## Ag₂CS₃ [P2₁/m]
r²SCAN results
atomic volume: 20.9 Å3/atom

## TiSi4C5 [P3m1]
GFN1-xTB (tight binding) results
atomic volume: 11.3 Å3/atom